Compound; Space group; System; Functional; Remark; Result
Fr₂ZnF₄; I4/mmm; -; r2SCAN+D4+SOC; doubtful; hole mass (harmonic mean over directions) 3.597 m_e
lithium niobate-type zinc metagermanate; -; -; r2SCANh; -; computed smallest direct gap 3.474 eV
Zr₂TiAu; P4/mmm; -1.6% (100) biaxial strain; GGA-PBEsol; -; "density of states within about 0.2 eV of the Fermi level 0.856 states/eV per atom; mean Fermi velocity 2.673 10⁵ m/s; energy relative to the unstrained cell 5.684 meV/atom; mean in-plane stress, positive in tension -2.990 GPa"
V₂WO₈; Cm; -; MS-PBEl; -; formation energy -2.11 eV/atom